Calculated properties

With HSE06, we obtain for V_N defect in the interface region of Si₄O₅N₂ on Si(001) (3.0 Å into the amorphous Si4O5N2 from interface 2, at a site bonded to 3 Si) (remark: one site in one model; the defect moves or rebonds away from this site; its rebonding leaves an atom further out short of a bond; this method missed its lab check) an effective Hubbard correlation energy U of the defect at charge 0 of 0.04 eV. Calculations on CH₃OH* dissociating to CH₃* + OH* on Mo(110) carrying 2.3 preadsorbed (Cp) per square nanometre (1.75 nm² cell) with r²SCAN+rVV10//rev-vdW-DF2 (remark: not checked against measurements) yield a reaction energy relative to isolated adsorbed species, without coadsorbate interactions of -2.06 eV. Calculations on O_i near the SiO₂/Si-strained Si₀.₇₅Ge₀.₂₅(001) interface (1.7 Å into the Si0.75Ge0.25 from interface 1, bonded to 3 Si at charge +2, bonded to 2 Si at charge 0) with TASK (remark: one site in one model; one charge is only metastable; the same calculation in HSE06 missed its lab check) yield a thermodynamic charge transition level ε(+2/0) referenced to the Si₀.₇₅Ge₀.₂₅ valence band maximum of -1.09 eV. With r²SCAN + Kubo-Greenwood on PBEsol geometries, we obtain for random substitution of tungsten by sulfur in W (tungsten) [Im-3m] (3.0 per 100 lattice sites, atoms at rest, averaged over directions) (remark: spin-orbit coupling, which is left out, would probably raise it) a residual (zero-temperature) resistivity of 37.4 μΩ·cm and a ratio of residual resistivity ρ0 to defect content of 12 μΩ cm per % of sites. Calculations on Si₂H₆ on CH₃O-covered, Si-terminated NbSi₂(10-12) (CH₃O coverage 7.8 nm⁻²) (1.53 nm² cell) with optB88-vdW//rev-vdW-DF2 (remark: the same calculation in rev-vdW-DF2 missed its lab check on clean surfaces; the surface itself rearranges; an adsorbed state may be short-lived; it may split as it lands) yield an adsorbate binding energy (negative = attractive) of -0.40 eV. With r²SCAN, we obtain for an O atom (bonded to 2 Ga and 1 Zn; 3.34 Å from the defect) at an O vacancy (charge +2; the missing O was bonded to 3 Ga; nearest metals Ga at 1.7 Å, Ga at 2.4 Å, Ga at 2.7 Å, Ga at 2.9 Å and Ga at 3.2 Å) in amorphous gallium-zinc oxide (5:1 Ga:Zn) (remark: not checked against measurements; a learned potential made the glass; without the cell's charged background, about 0.2 eV higher per unit of positive charge; with the core hole its sign may differ) an O 1s binding energy shift without final-state effects, relative to the O average in the defect-free film of -0.38 eV and an initial-state chemical shift of the O 1s XPS binding energy from the same atom's defect-free value of 0.17 eV. With PBE0-D3(BJ)/SMD//B3LYP-D4, we obtain for HF-induced Si–Si bond breaking in the water-solvated silicon model cluster SiH₃-SiH₃ (4 further explicit waters, etchant at 1 mol/L, associative path) (remark: this method missed its lab check) a G_rel of the reactant complex (RC) at 25 °C, with the infinitely separated reactants set to zero of 28.2 kJ/mol, a first transition-state Gibbs energy referenced to infinitely separated reactants (silicon–fluorine bond formation and 2 hydrogen transfers, 25 °C) of 83.8 kJ/mol, a free energy of the adduct intermediate relative to the isolated reactants at 25 °C of 77.9 kJ/mol and a Gibbs free energy of the product complex relative to the separated reactants at 25 °C of -33.6 kJ/mol. With HSE06 on r²SCAN+rVV10 geometries, we obtain for In substituting for Zn at the 180° domain wall on (21-30) in wurtzite ZnO (an IDB* with a kink every 2½ cells, whose step moves those kinks, charge +1, one defect per 89 Å² of wall) (remark: not checked against measurements; uncorrected for its images' field, which can attract the wall) an energy barrier for the domain wall to step through the defect in the easier direction of 0.255 eV, an energy barrier for the domain wall to step through the defect in the harder direction of 0.258 eV, a highest overall energy barrier for domain-wall motion past the defect in the easier direction of 0.524 eV and an overall barrier to wall passage through the defect, higher-barrier direction of 0.550 eV. Calculations on Ge-Si bond breaking by acid hydrolysis (H₃O⁺, aqueous) in the GeH₂(OH)-SiH₃ cluster model of SiGe (3 further explicit waters, etchant at 1 mol/L, direct path with no adduct) with r²SCAN-D4/SMD//B3LYP-D4 (remark: this method missed its lab check; probably too high, as the hydronium must stay beside the bond) yield a G_rel of the reactant complex (RC) at 25 °C, with the infinitely separated reactants set to zero of 16.8 kJ/mol, a G(TS) − G(separated reactants) for Ge–O bond making, Ge–Si bond breaking and 4 H transfers at 25 °C of 181.0 kJ/mol and a Gibbs free energy of the product complex relative to the separated reactants at 25 °C of 3.8 kJ/mol. With HSE06, we obtain for a Hf_Al-Cl_O pair in α-alumina (in its lowest form at each charge) (remark: the supercell may bias an open shell's anisotropy; not checked against measurements) a lowest diagonal component of the elastic dipole tensor in its principal axes, for charge state +1 and a Fermi level at the valence band edge (positive if it swells the crystal) of 27.6 eV, a P2 (principal elastic dipole components ordered P1 ≤ P2 ≤ P3, positive = expansive), q = +1, EF = E_VBM of 36.2 eV and a largest principal value of the elastic dipole tensor in charge state +1 with the Fermi level at the VBM (positive for lattice expansion) of 42.4 eV. Calculations on wurtzite-phase Zn₀.₆₇Mg₀.₃₃O in which selenium occupies 4.17% of the anion positions (stress-free, one quasi-random Zn32Mg16O46Se2 cell, uniform polarization reversal through the layered hexagonal structure) with r²SCAN (remark: not checked against measurements) yield a ferroelectric switching barrier of 86.8 meV per formula unit, an energy difference between the reversed and initial states at fixed dopant positions of 8.6 meV per formula unit and a switched charge density along c divided by two (Ps) of 79.5 μC cm⁻². Calculations on a vacuum-separated ZrO₂ (111) slab containing 6 cation layers and constructed from the monoclinic structure (space group P21/c) (bare, doped with 2 N for O and 1 O vacancy per 49 Å² cell, dopants in the middle layers) with one-shot HSE06 on r²SCAN+rVV10 orbitals and geometries (remark: not checked against measurements) yield an energy of solution of nitrogen from NH₃, releasing H₂O of 2.957 eV per N. With GGA-PBEsol, we obtain for the band of the rock of CH3 bonded to Si (mixed with the antisymmetric Si-N stretch of N bonded to three Si; skeletal bend at Si bonded to three C and N; the 2nd highest in wavenumber of 4 such; one mode per cell) at the reacting site after the step N-H* + SiMe3(NMe2) → N-SiMe3* + HNMe2 on amorphous Si₃N₄ surface terminated with 4.3 NH₂ and 4.3 NH groups per nm² (1.2 nm² cell) (remark: not checked against measurements; one small patch, and a learned potential made the glass; the product may have lower forms; rough, from few k-points) an in-plane IR intensity per cell (x + y) of 470 km/mol. With r²SCAN with HSE06 band edges, we obtain for Liᵢ in tetragonal lead titanate (in the growth that favours it most, with chemical potentials relative to the elements of -2.26 eV for Li) (remark: a lower state may be missing; not checked against measurements) a formation energy (charge +1, Fermi level at VBM) of -0.47 eV and a midgap formation energy of 1.06 eV. With DD-PBE0 on HSE06 geometries, we obtain for Fe on Ga's site next to In on Ga's site in beta-Ga2O3 [C2/m] (charge +1, spin 2, on the Ga site with 6 O at a mean 2.00 Å and the Ga site with 6 O at a mean 2.00 Å, about C1 symmetry, nucleus: O with 3 Ga at 1.86 to 2.07 Å and 1 Fe at 2.10 Å, 2.1 Å from the atom with the most spin) (remark: the ground state is unsure) an isotropic ¹⁷O HFCC of -13.2 MHz, an anisotropic ¹⁷O hyperfine coupling constant b (A∥ = a + 2b) of -4.51 MHz, a ¹⁷O quadrupole coupling constant of -2.41 MHz and a N↑ − N↓ in the atom's Voronoi cell of 0.097 electrons. With PBEsol ΔSCF on r²SCAN+rVV10 geometries, we obtain for an N atom (bonded to 2 C and Si, and to Mg of the surface) of intact adsorbed SiH3(NMe2) on pristine MgO(100) (coverage 0.71 per nm²) (remark: not checked against measurements) a core-level N 1s binding-energy shift (relative to N bonded to 2 C and Si in gaseous SiH3(NMe2)) of -1.30 eV. With r²SCAN-D4/SMD//B3LYP-D4 with 12 explicit outer waters, we obtain for the aqueous reaction [Ge(C₂O₄)(OH)₃(H₂O)]⁻ + C₂H₂O₄ → [Ge(C₂O₄)₂(OH)(H₂O)]⁻ + 2 H₂O (ligand, in any protonation state: oxalate) (remark: not checked against measurements, and ωB97M-V/SMD's mean absolute error on binding constants is 2.5 log units) a log Keq at 25 °C of 3.8. Calculations on the reaction Al(CH3CH(CH2)CH3)(Me-amd)* → Al(CH3CH(CH2)CH3)* + Me-amd* on Al/Cu-terminated θ-CuAl2(101) (Me-amd: N,N'-dimethylacetamidinate) with harmonic transition-state theory on optB88-vdW//rev-vdW-DF2 (remark: the same calculation in rev-vdW-DF2 missed its lab check on barriers; DFT didn't follow the whole path) yield a log10 k_fwd (s⁻¹) at 200 °C of 4.3, a log10 k_fwd (s⁻¹) at 300 °C of 5.6, a log10 k_fwd (s⁻¹) at 400 °C of 6.6 and a log10 of the reverse rate coefficient in s⁻¹ per surface site at 300 °C, for unit coverages of the reacting species of 9.3. Calculations on CCCH₂CHC(O)O* on Ir(100) with rev-vdW-DF2 (remark: this method missed its lab check) yield an E_f [CH₄(g)/H₂O(g)/H₂(g) reference] of 5.10 eV. With a mean-field microkinetic model on r²SCAN+rVV10//rev-vdW-DF2 (worse than guessing on published processes), we obtain for thermal ALD MoSi₂ from MoBr₄ + SiH₂I₂ (in that order) on Mo/Si-terminated tetragonal MoSi₂(110) (doses: 10 Pa for 2 s then 100 Pa for 10 s, with 5 s purges) (remark: this model missed its lab check; growth from the precursor alone may be false; some by-products' volatility is assumed; self-limited growth) a net Mo atom uptake per ALD cycle at 300 °C of 0.99 atoms/nm² and a net Si atom uptake per ALD cycle at 300 °C of 2.0 atoms/nm². With rev-vdW-DF2, we obtain for substitutional Sn at a lattice site 5.2 Å below the ferromagnetic Ni(100) surface (remark: this method missed its lab check on pure metals) an energy to substitute Sn for Ni, with Sn from α-Sn(s) and Ni returned to ferromagnetic Ni(s) of -0.13 eV. With RPBE//r²SCAN+rVV10, we obtain for the reaction O-Sn(tBu)(NMe2)2* + H2O → O-Sn(tBu)(NMe2)(OH)* + HNMe2 (co-reactant's ligand exchange; following O-H* + Sn(tBu)(NMe2)3 → O-Sn(tBu)(NMe2)2* + HNMe2; the grafted Sn is bonded to one O of the surface) on α-cristobalite SiO2(101) with 4.9 single silanols per nm² (1.63 nm² cell) (remark: not checked against measurements) an initial-state adsorption energy ΔE_ads (negative if energetically favourable) of -0.28 eV, a ΔE_rxn (separated reactants → separated products) of -0.57 eV, a reaction energy from separated reactants to separated products at the most favorable site found of -0.78 eV, a reaction energy from isolated reactants to adsorbed products (before desorption) of -0.22 eV and a ΔE_des (gaseous product) of -0.35 eV. With r²SCAN, we obtain for Se on S's site in 2H-MoS2 [P63/mmc] (2H polytype, at the measured lattice, charge 0) (remark: such values missed their lab check, which had only other elements) an initial-state chemical shift of the Mo 3d binding energy with respect to the defect-free host, averaged over 3 atoms located 2.5 Å from the center of the defect of -0.06 eV, an initial-state chemical shift of the S 2p binding energy with respect to the defect-free host, averaged over 7 atoms located 3.2 Å from the center of the defect of 0.00 eV, an initial-state chemical shift of the S 2p binding energy with respect to the defect-free host, averaged over 3 atoms located 3.4 Å from the center of the defect of 0.02 eV, an initial-state chemical shift of the Mo 3d binding energy with respect to the defect-free host, averaged over 2 atoms located 4.0 Å from the center of the defect of -0.01 eV and an initial-state chemical shift of the S 2p binding energy with respect to the defect-free host, averaged over 2 atoms located 4.6 Å from the center of the defect of -0.02 eV. Calculations on Cl on O's site in amorphous In-Ga-Zn oxide (In:Ga:Zn = 10:1:1) (at an O site originally bonded to In at 2.15 Å, In at 2.15 Å, In at 2.21 Å, In at 2.21 Å) with HSE06 (relaxed in HSE06) (remark: a learned potential made the glass; not checked against measurements; one site in one model) yield a Fermi level, counted upwards from the conduction band minimum, at which the ion takes two electrons and parts into a neutral O vacancy and a distant ion (charge +1) of -0.12 eV.